Computed values

PBEsol + transition-state theory with r2SCAN vibrations gives Ta2Si [I4/mcm, #140] (Si excess of 0.2 at.%) (remark: the same calculation in r2SCAN missed its lab check on diffusion in compounds; a lower path may exist) an Arrhenius activation energy of the c-axis mass-transport diffusion coefficient of Ta (not the tracer coefficient) at 300 °C of 4.59 eV, a lg D of Ta parallel to c at 100 °C, mass-transport diffusivity rather than tracer diffusivity, D in cm² s⁻¹ of -66.4, a lg D of Ta parallel to c at 300 °C, mass-transport diffusivity rather than tracer diffusivity, D in cm² s⁻¹ of -44.9 and a lg D of Ta parallel to c at 400 °C, mass-transport diffusivity rather than tracer diffusivity, D in cm² s⁻¹ of -38.9.